First-principles data

SevenNet-l3i5 (machine-learned potential) run on Bi₂Ga₂Ni₄TiHf₃ in C2, #5 finished: formation energy = -0.44 eV per atom
DFT-HSE06 run on lithium barium strontium antimonide (Li₂BaSrSb₂) in P3̄m1, #164 finished: formation energy = -1.10 eV per atom
DFT-PBEsol run on HfTa₅Mo₄ intermetallic in P4/mmm, #123 finished: formation energy = -0.12 eV per atom
PET-OMAD-S (machine-learned potential) run on YLu₂Au₅ intermetallic in Amm2, #38 finished: formation energy = -0.77 eV per atom